- ordered ZnS0.5Te0.5 (space group P3m1, #156), +3% biaxial strain in the (0001) plane: PBEsol lattice parameter a 4.157 angstrom, c lattice constant 6.531 angstrom, mass per unit volume 4.934 g/cc, mean distance to the closest neighbouring atom 2.426 angstrom, distance from tellurium to the closest atom in its first coordination shell 2.594 angstrom, distance from tellurium to the furthest atom in its first coordination sphere 2.634 angstrom
- MoW2 (space group I4/mmm, #139), on the lattice of NbW2: LDA+SOC DOS within ~0.2 eV of E_F 0.515 states/eV per atom, avg. Fermi velocity v_F 6.837 10⁵ m/s